Simulation summary

r²SCAN gives Ba3Mn2S7 [I4/mmm] a highest phonon frequency of 316 cm-1, a mean phonon frequency of 148 cm-1, a Debye temperature of the mean phonon frequency of 283 K, a widest phonon gap of 0 cm-1, a zero point energy of 27.5 meV/atom and an isochoric specific heat at 298 K of 0.381 J/(g K).